{"formula": "WFeAl4", "sg": "F222", "case": "transition: Curie", "xc": "PBE linear response", "Curie-Weiss temperature from linear response [K]": 1005, "magnon bandwidth from linear-response theory [meV]": 478}
{"formula": "MnLiAs", "sg": "P4/nmm", "case": "transition: Néel", "xc": "r2SCAN linear response", "Curie-Weiss temperature from linear response [K]": -2201}
{"formula": "CrRb3I5Cl", "sg": "Amm2", "case": "transition: Néel", "xc": "PBE+U linear response", "Curie-Weiss temperature from linear response [K]": -99, "magnon bandwidth from linear-response theory [meV]": 17}
{"formula": "Rb2Mn4AuAs3", "sg": "P4/mmm", "xc": "r2SCAN linear response", "Curie-Weiss temperature from linear response [K]": -2508}
{"formula": "Mn2Li3P2F", "sg": "Imm2", "xc": "r2SCAN linear response", "Curie-Weiss temperature from linear response [K]": -3717}
{"formula": "TcWK2O6", "sg": "R-3m", "case": "transition: Néel", "xc": "r2SCAN linear response", "Curie-Weiss temperature from linear response [K]": -1584, "magnon bandwidth from linear-response theory [meV]": 299, "magnon velocity from linear response [km/s]": 111.2}
{"formula": "Sr2InTcO6", "sg": "P4/m", "xc": "r2SCAN linear response", "Curie-Weiss temperature from linear response [K]": -294}
{"formula": "NiF3", "sg": "R-3", "case": "transition: Curie", "xc": "r2SCAN linear response", "Curie-Weiss temperature from linear response [K]": 125, "magnon bandwidth from linear-response theory [meV]": 50, "spin-wave stiffness D from linear response [meV Å²]": 183}
{"formula": "FeCsO2", "sg": "P212121", "case": "transition: Néel", "xc": "r2SCAN linear response", "Curie-Weiss temperature from linear response [K]": -1577, "magnon bandwidth from linear-response theory [meV]": 190, "magnon velocity from linear response [km/s]": 61.5}
{"formula": "PdNiAc2O6", "sg": "R-3", "case": "transition: Néel", "xc": "r2SCAN linear response", "Curie-Weiss temperature from linear response [K]": -204, "magnon bandwidth from linear-response theory [meV]": 53, "magnon velocity from linear response [km/s]": 37.6}
{"formula": "FeCoF6", "sg": "P21/c", "case": "transition: Néel", "xc": "r2SCAN linear response", "Curie-Weiss temperature from linear response [K]": -512, "magnon bandwidth from linear-response theory [meV]": 79, "magnon velocity from linear response [km/s]": 24.8}
{"formula": "Bi3MnCa2K3", "sg": "P4/nmm", "case": "transition: Néel", "xc": "r2SCAN linear response", "Curie-Weiss temperature from linear response [K]": -708, "magnon bandwidth from linear-response theory [meV]": 47}
{"formula": "BiMn2Sb", "sg": "P-3m1", "case": "transition: Curie", "xc": "PBE linear response", "Curie-Weiss temperature from linear response [K]": 777, "magnon bandwidth from linear-response theory [meV]": 184, "spin-wave stiffness D from linear response [meV Å²]": 561}
{"formula": "MnCuP", "sg": "F-43m", "xc": "r2SCAN linear response", "Curie-Weiss temperature from linear response [K]": -1755}
{"formula": "Co8N", "sg": "Fm-3m", "case": "transition: Curie", "xc": "r2SCAN linear response", "Curie-Weiss temperature from linear response [K]": 1930, "magnon bandwidth from linear-response theory [meV]": 940}
{"formula": "SnMn2Ca2Ge", "sg": "P4mm", "case": "transition: Néel", "xc": "r2SCAN linear response", "Curie-Weiss temperature from linear response [K]": -1690}
{"formula": "hexagonal InFeO3", "sg": "P63/mmc", "case": "transition: Néel", "xc": "r2SCAN+U linear response", "Curie-Weiss temperature from linear response [K]": -944}
{"formula": "GaZnMn2", "sg": "P4/mmm", "case": "transition: Curie", "xc": "PBE linear response", "Curie-Weiss temperature from linear response [K]": 512, "magnon bandwidth from linear-response theory [meV]": 195, "spin-wave stiffness D from linear response [meV Å²]": 297}
{"formula": "brownmillerite Co2Sr2O5", "sg": "Pnma", "xc": "r2SCAN linear response", "Curie-Weiss temperature from linear response [K]": -415}
{"formula": "Pd2AgRbF6", "sg": "Pmn21", "case": "transition: Néel", "xc": "r2SCAN linear response", "Curie-Weiss temperature from linear response [K]": -789, "magnon bandwidth from linear-response theory [meV]": 269, "magnon velocity from linear response [km/s]": 100.6}
{"formula": "LiFeO2", "sg": "P4/mbm", "xc": "r2SCAN linear response", "Curie-Weiss temperature from linear response [K]": -1233}
{"formula": "FeBa2P2F", "sg": "P-4m2", "xc": "r2SCAN linear response", "Curie-Weiss temperature from linear response [K]": -1225}
{"formula": "zinc-blende CoO", "sg": "F-43m", "case": "transition: Néel", "xc": "r2SCAN linear response", "Curie-Weiss temperature from linear response [K]": -568, "magnon bandwidth from linear-response theory [meV]": 65, "magnon velocity from linear response [km/s]": 19.0, "measured": "CoO (MgO type, Fm-3m): Curie-Weiss temperature = -330 K"}
{"formula": "Mn2LaBaO6", "sg": "Fm-3m", "case": "transition: Curie", "xc": "PBE linear response", "Curie-Weiss temperature from linear response [K]": -45}
{"formula": "RuCrBa2O6", "sg": "P63mc", "case": "transition: Curie", "xc": "r2SCAN linear response", "Curie-Weiss temperature from linear response [K]": -959, "magnon bandwidth from linear-response theory [meV]": 204}
{"formula": "CrTh2N3", "sg": "Immm", "xc": "r2SCAN linear response", "Curie-Weiss temperature from linear response [K]": -1017}
{"formula": "Fe4Sr4O11", "sg": "Cmmm", "case": "transition: Néel", "xc": "r2SCAN linear response", "Curie-Weiss temperature from linear response [K]": -444}
{"formula": "RuLiO3", "sg": "R32", "case": "transition: Néel", "xc": "PBE linear response", "Curie-Weiss temperature from linear response [K]": -620, "magnon bandwidth from linear-response theory [meV]": 306, "magnon velocity from linear response [km/s]": 95.1}
{"formula": "Fe7Ni", "sg": "Im-3m", "case": "transition: Curie", "xc": "r2SCAN linear response", "Curie-Weiss temperature from linear response [K]": 2251, "magnon bandwidth from linear-response theory [meV]": 742}
{"formula": "GaNi4Mn2Ge", "sg": "R-3m", "case": "transition: Curie", "xc": "PBE linear response", "Curie-Weiss temperature from linear response [K]": 479, "magnon bandwidth from linear-response theory [meV]": 75}
{"formula": "Sr2ReTcO6", "sg": "I4/m", "case": "transition: Curie", "xc": "r2SCAN linear response", "Curie-Weiss temperature from linear response [K]": -1058, "magnon bandwidth from linear-response theory [meV]": 310}
{"formula": "Ni2Sr2O3F2", "sg": "Fmmm", "case": "transition: Néel", "xc": "r2SCAN linear response", "Curie-Weiss temperature from linear response [K]": -613, "magnon bandwidth from linear-response theory [meV]": 218, "magnon velocity from linear response [km/s]": 72.3}